Simulation summary

Mn2AlIn (P4/mmm); PBEsol; mean density of states in a window of roughly ±0.4 eV centred on E_F: 0.611 states/eV per atom; degree of spin polarisation around E_F: -38.18 %; maximum atom-resolved spin moment: 2.576 μB; E_MCA (positive: easy axis, negative: easy plane): 0.226 meV/atom; K_MCA (> 0 for an easy axis): 2.481 MJ/m³; orbital magnetic moment of the most magnetic element: 0.021 μB
Y4AlGaSn4 (Pmmm), 1 + 1 superlattice; PBEsol; mean density of states in a window of roughly ±0.4 eV centred on E_F: 0.492 states/eV per atom
TaRuSi (P-6m2); mBEEF; mean density of states in a window of roughly ±0.4 eV centred on E_F: 0.492 states/eV per atom
CrRuFeGa (F-43m); r2SCAN; mean density of states in a window of roughly ±0.4 eV centred on E_F: 0.967 states/eV per atom; degree of spin polarisation around E_F: -9.69 %; maximum atom-resolved spin moment: 2.384 μB
BaSrRuNbO6 (F-43m), (1,1) superlattice; SCAN; mean density of states in a window of roughly ±0.4 eV centred on E_F: 0.432 states/eV per atom; maximum atom-resolved spin moment: 0.000 μB
Mg2Pt2AlGa (P-6m2), 1 + 1 superlattice; revTPSS; mean density of states in a window of roughly ±0.4 eV centred on E_F: 0.303 states/eV per atom
Fe3AlGe2 (P4/mmm); r2SCAN; mean density of states in a window of roughly ±0.4 eV centred on E_F: 0.671 states/eV per atom
Co6AlGa (P4/nmm), (2,2) superlattice; PBEsol; mean density of states in a window of roughly ±0.4 eV centred on E_F: 1.300 states/eV per atom; degree of spin polarisation around E_F: -61.48 %; maximum atom-resolved spin moment: 1.579 μB
NbFe2Pt (P4/mmm); PBEsol; mean density of states in a window of roughly ±0.4 eV centred on E_F: 0.893 states/eV per atom; degree of spin polarisation around E_F: -50.91 %; maximum atom-resolved spin moment: 1.644 μB; orbital magnetic moment of the most magnetic element: 0.044 μB
Li2PbPH (Cmcm); WC; mean density of states in a window of roughly ±0.4 eV centred on E_F: 0.130 states/eV per atom
Ru2CuAl3 (Cmmm); rMS-RPBEl; mean density of states in a window of roughly ±0.4 eV centred on E_F: 0.296 states/eV per atom
CaYSeS (P4/mmm), (3,3) superlattice; r2SCAN+SOC; mean density of states in a window of roughly ±0.4 eV centred on E_F: 0.303 states/eV per atom
LiCu2Pd2In (Imm2), (1,1) superlattice; TM; mean density of states in a window of roughly ±0.4 eV centred on E_F: 0.327 states/eV per atom
MnCoN2 (P-4m2), 2 + 2 superlattice; optB86b-vdW; mean density of states in a window of roughly ±0.4 eV centred on E_F: 0.767 states/eV per atom
La2Y2Mg2AlGa (Pma2), (2,2) superlattice; r2SCAN; mean density of states in a window of roughly ±0.4 eV centred on E_F: 0.694 states/eV per atom
A15 Mo3Ir; LDA; mean density of states in a window of roughly ±0.4 eV centred on E_F: 1.115 states/eV per atom
Mg2Pd3Au3 (P2_1/m), (2,2) superlattice; MGGAC; mean density of states in a window of roughly ±0.4 eV centred on E_F: 0.332 states/eV per atom
WC-type MoC; HSE06; mean density of states in a window of roughly ±0.4 eV centred on E_F: 0.163 states/eV per atom
HfVSe2S2 (P-3m1), (2,2) superlattice; LDA; mean density of states in a window of roughly ±0.4 eV centred on E_F: 0.562 states/eV per atom; degree of spin polarisation around E_F: 65.44 %; maximum atom-resolved spin moment: 1.100 μB
ScCoC2 (Amm2); rVV10; mean density of states in a window of roughly ±0.4 eV centred on E_F: 0.436 states/eV per atom
La2Pd4Sb2AsP (P-4m2), (1,1) superlattice; r2SCAN; mean density of states in a window of roughly ±0.4 eV centred on E_F: 0.360 states/eV per atom
V2Co3Rh3 (R-3m), (1,1) superlattice; r2SCAN+rVV10; mean density of states in a window of roughly ±0.4 eV centred on E_F: 0.797 states/eV per atom
BaSr2CaIr4 (Pm), (2,2) superlattice; LDA; mean density of states in a window of roughly ±0.4 eV centred on E_F: 0.549 states/eV per atom
Sc2Ni8ZnAu (P-4m2), (1,1) superlattice; r2SCAN; mean density of states in a window of roughly ±0.4 eV centred on E_F: 0.812 states/eV per atom